DFT results

According to DFT (r2SCAN), rhombohedral Al3Sc4N7 in R3m has a static dielectric constant κ of 34.2.

According to DFT (r2SCAN), rhombohedral strontium zinc oxide in R-3m (+1% equibiaxial strain in (10-10)) has a static dielectric constant κ of 6.7.

At the DFT (PBEsol) level, monoclinic ordered CsAcSe0.5S1.5 in Pm shows a static dielectric constant κ of 12.4.

At the DFT (PBEsol) level, monoclinic AlInBeSe2S2 in C2 shows a static dielectric constant κ of 9.6.

At the DFT (PBEsol) level, orthorhombic In2NaCl3 in Immm shows a static dielectric constant κ of 24.8.

At the DFT (PBEsol) level, tetragonal B4PAsSb2 in I-42m (remark: doubtful) shows a static dielectric constant κ of 11.3.

At the DFT (PBEsol) level, hexagonal AlGaInP3 in P6_3mc (remark: doubtful) shows a static dielectric constant κ of 12.2.

At the DFT (PBEsol) level, orthorhombic strontium aluminate in Pnma (pressurized to 5 GPa) shows a static dielectric constant κ of 11.6.